DFT results

| Crystal | Symmetry | Functional | Result |
|---|---|---|---|
| Nb4BSe5 | C2/m | r²SCAN | average interband ε₂ between 800 and 2500 nm 12 |
| Cs2CeAg2Te4 | #12 | r2SCAN+rVV10 | n(Cs 5p) per atom summed over filled states 6.0; occupied Cs 5p band centre relative to the VBM -8.85 eV; n(Ag 4d) per atom summed over filled states 9.9; occupied Ag 4d band centre relative to the VBM -4.00 eV; n(Ce 5d) per atom summed over filled states 2.2; n(Ce 4f) per atom summed over filled states 1.1 |